orthorhombic MgGa in Cmmm; HSE06 (remark: doubtful: the k-mesh, or the interpolation on it, may be too coarse); near-Fermi-level density of states (DOS, window half-width ≈ 0.4 eV): 0.256 states/eV per atom
YRh2Ga2 in Fmmm; LDA; near-Fermi-level density of states (DOS, window half-width ≈ 0.4 eV): 0.481 states/eV per atom